DFT results

- CaHgSn(10-10) surface (P63mc), 4.2 Å thick: r2SCAN+SOC vacuum work function 3.6 eV
- Ca2YZn3, slab cut parallel to the (110) plane, ~8 Å thick, outermost Ca replaced by Mg: rev-vdW-DF2 vacuum work function 3.8 eV
- Hf2NZn, slab cut parallel to the (11-20) plane, ≈10-Å-thick layer with the outermost Zn substituted by Mg, indices in the ordered crystal's lattice basis: HSE vacuum work function 3.4 eV
- Sr2Ni3, (110) film, about 9 Å thick, with Ca for the outermost Sr: vdW-DF2 vacuum work function 3.5 eV
- MgPd2Ga (Fm-3m), (110) surface, 6.5 Å film: r²SCAN (remark: doubtful) vacuum work function 4.4 eV
- YScAgCu (F-43m), (110) surface, 9.7 Å film: GGA-PBEsol vacuum work function 3.4 eV
- Nb5Te4(101) surface (I4/m), 6.8 Å thick: SOGGA vacuum work function 3.9 eV
- LaPdSb2 (P4/nmm), (100) surface, 6.7 Å film: HSE vacuum work function 4.0 eV
- ScTe2(001) surface (Immm), 13.5 Å thick: HSE vacuum work function 5.3 eV
- VSnS4 (P21/c), (001) surface, 12.4 Å film: HSE12 (remark: doubtful: this k-mesh is coarse for a metal) vacuum work function 5.0 eV
- Co2PtSi2, slab cut parallel to the (100) plane, ≈13-Å-thick layer with the outermost Co substituted by Ir, indices in the ordered crystal's lattice basis: OFR2 vacuum work function 4.9 eV
- NiPt3, slab cut parallel to the (100) plane, film thickness ~8 Å: WC vacuum work function 5.5 eV
- monoclinic Pt3Si(010) surface, 7.8 Å thick: HSE vacuum work function 5.1 eV
- AgNi3Sn3(010) surface (Cm), 10.2 Å thick: WC vacuum work function 4.3 eV
- FeGaRhZr(110) surface (F-43m), 8.6 Å thick: LDA vacuum work function 4.3 eV
- Ga3Mg3PdPt2(10-10) surface (P-62m), 12.0 Å thick: HSEsol vacuum work function 4.0 eV
- CuIn4(001) surface (P4/nbm), 17.3 Å thick: SG4 vacuum work function 3.8 eV
- Al5Rh4Ti(110) surface (P4/mmm), 4.2 Å thick: r²SCAN vacuum work function 4.6 eV
- Mg2PtSiSr(100) surface (I4mm), 11.0 Å thick: r2SCAN+D3(BJ) vacuum work function 3.7 eV
- InSTi2(11-20) surface (R3m), 8.4 Å thick: GGA-PBEsol vacuum work function 3.6 eV
- ordered NiGe0.25Si0.75(010) surface (Pmn21), 10.4 Å thick: HISS vacuum work function 4.9 eV
- Y2IrNi (P21/m), (010) surface, 8.1 Å film: r²SCAN vacuum work function 3.3 eV
- Ba4Ca5Sr4(100) surface (I4/m), 22.2 Å thick: HSE vacuum work function 2.3 eV
- IrTi(010) surface (Cmcm), 12.2 Å thick: WC vacuum work function 4.4 eV